| Compound | Symmetry | Method | Polycrystalline shear modulus in the Voigt-Reuss-Hill approximation [GPa] | Hill Young's modulus EH [GPa] | Highest Γ-point phonon frequency of the simulation cell [cm^-1] | ΔH_mix relative to CsNaPH (P3m1) and CsKPH (P3m1) [meV/atom] | Poisson's ratio (Voigt–Reuss–Hill average) | Longitudinal wave velocity of the polycrystalline aggregate [km s⁻¹] |
|---|---|---|---|---|---|---|---|---|
| Cs3K2NaP3H3 | R3 | PBEsol | 5.19 | 13.63 | 2134 | 0.257 | 0.312 | 2.578 |